With EAM (force field), we obtain for Co3Fe4 (space group R-3m) a bulk modulus of 136 GPa.
Calculations on CdCaBr4 (space group P2/m) (-1.5% uniaxial strain along [001]) with PBE+D3(BJ) yield a longest distance from Ca to its first shell of neighbours of 2.878 Å and a mean transverse strain of 0.455 %.
With MACE-MPA-0 (machine-learned potential), we obtain for InH3O3 (space group P6_3/m) a volume of 10.3 Å³ per atom.
Calculations on ZnGeN2 (space group R-3m) with PBE yield a hole mass (harmonic mean over directions) of 0.641 m_e, a shear modulus (Hill average) of 111.3 GPa, a Young's modulus (Hill average) of 280.5 GPa, an elastic constant C11 of 399.3 GPa and an elastic constant C12 of 109.5 GPa.
Calculations on Ge4Si (space group Imma) (-1% biaxial strain in the (010) plane) with SevenNet-l3i5 (machine-learned potential) yield a volume of 22.7 Å³ per atom.
With HSE06@PBE, we obtain for ZrHfO4 (space group P-4m2) (at 3 GPa) a computed smallest direct gap of 6.367 eV.
Calculations on Mo3WSe4Te4 (space group P-6m2) (+2% biaxial strain in the (0001) plane) with rev-vdW-DF2 yield a volume of 23.5 Å³ per atom.
Calculations on Pt2SSe3 (space group P-1) with r2SCAN+rVV10 yield a density of states within about 0.4 eV of the Fermi level of 0.184 states/eV per atom.
Calculations on Sc2Ge2Te5 (space group P-3m1) (-1% biaxial strain in the (11-20) plane) with HSE06 yield a computed band gap of 1.02 eV.
Calculations on WSiO4 (space group F-43m) with PBE yield a density of states within about 0.2 eV of the Fermi level of 0.874 states/eV per atom.
With LAK, we obtain for AlPd3 (space group Pm-3m) a density of states within about 0.2 eV of the Fermi level of 0.704 states/eV per atom and a mean Fermi velocity of 3.811 10⁵ m/s.
With r²SCAN, we obtain for Ta5W2C7 (space group R-3m) (+0.75% biaxial strain in the (0001) plane) a computed band gap of 0.00 eV.
Calculations on SnInCuAu2 (space group P3m1) with SCAN yield a density of states within about 0.2 eV of the Fermi level of 0.303 states/eV per atom.
Calculations on CsCl-type RuSi (space group Pm-3m) (at 12 GPa) with r²SCAN yield a density of states within about 0.2 eV of the Fermi level of 0.090 states/eV per atom.
Calculations on Zr2S3Te (space group R-3m) with SevenNet-l3i5 (machine-learned potential) yield a volume of 25.8 Å³ per atom.
With r²SCAN, we obtain for ZrMoC2 (space group P4/mmm) a bulk modulus of 279 GPa.